1. Al diffusion along the coincidence interface of Cu(001) with TiN(001), 13:9 lattice match, 33.7° rotation, strains of 1.5% and 1.5% in TiN: DFT (PBEsol) (remark: the same calculation in r2SCAN missed its lab check; an idealized interface) migration barrier of the pair of substitutional Al and a vacancy on Cu sites (along [110]) 1.08 eV, migration barrier of the pair of substitutional Al and a vacancy on Cu sites (along [-110]) 1.08 eV, migration barrier of the Al interstitial or interstitialcy (along [110]) 1.18 eV, migration barrier of the Al interstitial or interstitialcy (along [-110]) 1.18 eV